Calculated properties

HSE06//r2SCAN+rVV10 gives the reaction H(g) → H(surface) on H-covered AlN(10-10) at a coverage of 6.5 H atoms/nm², starting from the clean surface (0.93 nm² surface cell) (remark: not checked against measurements) an avg. reaction energy, zero to current coverage of -3.14 eV.

r2SCAN+rVV10 predicts that the reaction S(g) → S(surface) on Cu(111) slab, initially bare, with S surface coverage of 4.6 atoms per square nanometre (0.66 nm² surface cell) (remark: this method missed its lab check) has an avg. reaction energy, zero to current coverage of -4.70 eV.

rev-vdW-DF2//r2SCAN+rVV10 predicts that the reaction Cl(g) → Cl(surface) on Mo(100) slab, initially bare, with Cl surface coverage of 1.3 atoms per square nanometre (0.79 nm² surface cell) (remark: r2SCAN+rVV10 missed its lab check; a rebuilt layer, which a real surface needn't reach; r2SCAN+rVV10's magnetism here may be an artefact) has an avg. reaction energy, zero to current coverage of -4.57 eV.

rev-vdW-DF2//r2SCAN+rVV10 predicts that the reaction 1/2 F2(g) → F(surface) on F-covered NiAl(110) at a coverage of 1.1 F atoms/nm², starting from the clean surface (0.92 nm² surface cell) (remark: r2SCAN+rVV10 missed its lab check) has an avg. reaction energy, zero to current coverage of -3.68 eV.

RPBE//r2SCAN+rVV10 predicts that the reaction 1/2 Br2(g) → Br(surface) on initially bare Ru(0001), after adsorbing 11.9 Br per nm² (0.76 nm² cell) (remark: r2SCAN+rVV10 missed its lab check; a rebuilt layer, which a real surface needn't reach) has an avg. reaction energy, zero to current coverage of -0.88 eV and an incremental reaction energy, averaged from 7.9 per nm² up to this coverage of 0.11 eV.

rev-vdW-DF2//r2SCAN+rVV10 gives the reaction H(g) → H(surface) on amorphous InGaZnO4 slab with 6.9 H adatoms per nm² on its originally bare surface (1.16 nm² surface cell) (remark: not checked against measurements; a rebuilt layer, which a real surface needn't reach; one patch of a glass that a learned potential made) an avg. reaction energy, zero to current coverage of -2.94 eV.

(RPA+rSE)@PBEsol//r2SCAN+rVV10 predicts that the reaction HF(g) → HF(surface, split or whole) on initially bare Si0.5Ge0.5(100), with buckled dimers (p(2×2)), after adsorbing 1.6 HF per nm² (1.23 nm² surface cell) (remark: r2SCAN+rVV10 missed its lab check on metals; one random arrangement of the alloy) has an avg. reaction energy, zero to current coverage of -2.77 eV.

RPBE//r2SCAN+rVV10 predicts that the reaction HF(g) → HF(surface, split or whole) on HF-adsorbed bixbyite In2O3(111) (10.1 HF/nm², initially bare) (1.78 nm² surface cell) (remark: not checked against measurements; a rebuilt layer, which a real surface needn't reach) has an avg. reaction energy, zero to current coverage of -0.71 eV and an incremental reaction energy, averaged from 6.8 per nm² up to this coverage of -0.38 eV.

RPBE//r2SCAN+rVV10 gives the reaction OH(surface) + HF(g) → F(surface) + H2O(g) on GaN(0001), with OH on three in four of the top Ga atoms and H2O on the rest, after replacing 2.9 OH per nm² by F (1.05 nm² cell) (remark: not checked against measurements; the polar slab has an unscreened field; the starting surface has a lower form) an avg. reaction energy, zero to current coverage of -0.42 eV and an incremental reaction energy, averaged from 1.0 per nm² up to this coverage of -0.39 eV.

HSE06//r2SCAN+rVV10 gives the reaction O(surface) + 2 HCl(g) → 2 Cl(surface) + H2O(g) on originally adsorbate-free bixbyite Y2O3(111) following oxygen-to-chlorine exchange (4.6 O removed per nm², 2 Cl added per O removed) (1.94 nm² surface cell) (remark: not checked against measurements; a rebuilt layer, which a real surface needn't reach) an avg. reaction energy, zero to current coverage of -2.37 eV and an incremental reaction energy, averaged from 3.1 per nm² up to this coverage of -1.31 eV.

rev-vdW-DF2//r2SCAN+rVV10 gives the reaction NH2(surface) + HBr(g) → Br(surface) + NH3(g) on β-Si3N4(0001) with 6.0 NH2 and 6.0 NH per nm², after replacing 0.7 NH2 per nm² by Br (1.50 nm² cell) (remark: not checked against measurements) an avg. reaction energy, zero to current coverage of -0.39 eV.

RPBE//r2SCAN+rVV10 predicts that the reaction Cl(g) → Cl(surface) on (100) face of cubic TaN carrying 10.4 adsorbed chlorine atoms per nm², with no adsorbates beforehand (0.77 nm² surface cell) (remark: not checked against measurements; a rebuilt layer, which a real surface needn't reach; r2SCAN+rVV10's magnetism here may be an artefact; the slab may be too thin; the starting surface has a lower form) has an avg. reaction energy, zero to current coverage of -3.19 eV.

r2SCAN+rVV10 gives the reaction O(surface) + 2 HF(g) → 2 F(surface) + H2O(g) on F-substituted α-MoO3(010) (initially bare, 5.4 O replaced per nm², 2 F per replaced O) (1.29 nm² surface cell) (remark: not checked against measurements; a rebuilt layer, which a real surface needn't reach; the slab may be too thin) an avg. reaction energy, zero to current coverage of -0.47 eV and an incremental reaction energy, averaged from 3.1 per nm² up to this coverage of -0.55 eV.

(RPA+rSE)@PBEsol//r2SCAN+rVV10 predicts that the reaction OH(surface) + HCl(g) → Cl(surface) + H2O(g) on hydroxylated α-phase Al2O3(0001) with 15.3 bridging OH per nm², after replacing 10.2 OH per nm² with Cl (1.37 nm² surface cell) (remark: not checked against measurements; a rebuilt layer, which a real surface needn't reach) has an avg. reaction energy, zero to current coverage of 0.49 eV.

r2SCAN+rVV10 predicts that the reaction O(surface) + Cl2(g) → 2 Cl(surface) + 1/2 O2(g) on initially bare amorphous HfO2 slab with 7.5 O/nm² removed and 2 Cl added in place of each (1.20 nm² surface cell) (remark: not checked against measurements; a rebuilt layer, which a real surface needn't reach; one patch of a glass that a learned potential made; the slab may be too thin) has an avg. reaction energy, zero to current coverage of -0.47 eV.

r2SCAN+rVV10 gives the reaction O(g) → O(surface) on Al(110) slab, initially bare, with O surface coverage of 13.3 atoms per square nanometre (0.90 nm² surface cell) (remark: this method missed its lab check; a rebuilt layer, which a real surface needn't reach) an avg. reaction energy, zero to current coverage of -7.76 eV.

r2SCAN+rVV10 predicts that the reaction 1/2 H2(g) → H(surface) on bare 2×2-reconstructed Si(111) containing adatoms and rest atoms, following hydrogen adsorption to 15.6 × 10¹⁴ cm⁻² (1.53 nm² surface cell) (remark: this method missed its lab check on metals; a rebuilt layer, which a real surface needn't reach) has an avg. reaction energy, zero to current coverage of -0.51 eV and an incremental reaction energy, averaged from 11.7 per nm² up to this coverage of 0.13 eV.

rev-vdW-DF2//r2SCAN+rVV10 gives the reaction Br(g) → Br(surface) on Au(100) slab, initially bare, with Br surface coverage of 17.8 atoms per square nanometre (1.34 nm² surface cell) (remark: r2SCAN+rVV10 missed its lab check; a rebuilt layer, which a real surface needn't reach) an avg. reaction energy, zero to current coverage of -1.84 eV.

r2SCAN+rVV10 predicts that the reaction HCl(g) → Cl(surface) + 1/2 H2(g) on Cl-covered Ge(100) at 3.1 Cl atoms/nm², starting from the clean p(2×2) buckled-dimer surface (1.28 nm² surface cell) (remark: this method missed its lab check on metals) has an avg. reaction energy, zero to current coverage of -1.30 eV.

rev-vdW-DF2//r2SCAN+rVV10 gives the reaction O(surface) + F2(g) → 2 F(surface) + 1/2 O2(g) on reconstructed, F-bearing fluorinated monoclinic ZrO2(-111) after substitution of F for O (4.5 O sites per nm², 2 F per site) (1.33 nm² surface cell) (remark: not checked against measurements; a rebuilt layer, which a real surface needn't reach) an avg. reaction energy, zero to current coverage of -4.11 eV.

RPBE//r2SCAN+rVV10 gives the reaction 1/2 H2(g) → H(surface) on initially bare CoSi2(111), ending in a Si-Co-Si trilayer, after adsorbing 8.2 H per nm² (1.10 nm² cell) (remark: not checked against measurements) an avg. reaction energy, zero to current coverage of -0.28 eV and an incremental reaction energy, averaged from 3.6 per nm² up to this coverage of -0.19 eV.

rev-vdW-DF2//r2SCAN+rVV10 predicts that the reaction 1/2 H2(g) → H(surface) on rearranged form of bare C54-TiSi2(001), after adsorbing 7.7 H per nm² (1.57 nm² cell) (remark: not checked against measurements; a rebuilt layer, which a real surface needn't reach) has an avg. reaction energy, zero to current coverage of -0.18 eV and an incremental reaction energy, averaged from 5.1 per nm² up to this coverage of -0.18 eV.

HSE06//r2SCAN+rVV10 predicts that the reaction HF(g) → HF(surface, split or whole) on reconstructed fluorinated (010) surface of β-Ga2O3, with F in terminal and bridging sites, following adsorption of 2.9 HF per nm² (1.37 nm² surface cell) (remark: not checked against measurements; a rebuilt layer, which a real surface needn't reach) has an avg. reaction energy, zero to current coverage of -0.84 eV and an incremental reaction energy, averaged from 1.5 per nm² up to this coverage of -0.97 eV.

HSE06//r2SCAN+rVV10 gives the reaction OH(surface) + 1/2 F2(g) → F(surface) + 1/2 O2(g) + 1/2 H2(g) on rearranged hydroxylated hexagonal La2O3(0001) surface with OH groups, after substitution of F for 2.5 OH per nm² (1.20 nm² surface cell) (remark: not checked against measurements) an avg. reaction energy, zero to current coverage of -1.22 eV.